With transition-state theory on rev-vdW-DF2//r2SCAN+rVV10, we obtain for imidazole adsorbed on a-SiO2 (4.1 OH/nm²) (1.45 nm² supercell) (remark: not checked against measurements; one patch of a glass that a learned potential made; the slab has a lower form) an activation energy for molecular desorption from the Arrhenius equation at 250 °C of 1.19 eV, a log10 of the rate coefficient for molecular desorption in s⁻¹ at 150 °C of 2.7, a log10 of the rate coefficient for molecular desorption in s⁻¹ at 250 °C of 5.5, a log10 of the rate coefficient for molecular desorption in s⁻¹ at 350 °C of 7.3 and a log10 of the rate coefficient for molecular desorption in s⁻¹ at 450 °C of 8.6.